DFT results

Task: estimate the ωB97X-D3(BJ) result for the reactant complex of the gas-phase protolysis MnCp2 + N2H4 → Mn(NH2NH)Cp + CpH (sextet).
Answer: d(Mn–C) for the bond broken by the reaction 2.39 angstrom, Mayer bond order of the Mn–C bond broken in the reaction 1.13, d(H–N) for the bond broken by the reaction 1.01 angstrom, Mayer bond order of the H–N bond broken in the reaction 0.98, Mn–N distance (bond formed in the reaction) 2.25 angstrom and Mayer bond order of the Mn–N bond formed in the reaction 0.32

Q: What does ωB97X-D3(BJ) give for gaseous Mn(CO)2⁻ (triplet, anion of: dicarbonylmanganese) (remark: a ground state's spin is unsure)?
A: The centre-to-ligand Mn–C distance is 1.868 angstrom and the angle between two Mn–C bonds is 180 deg.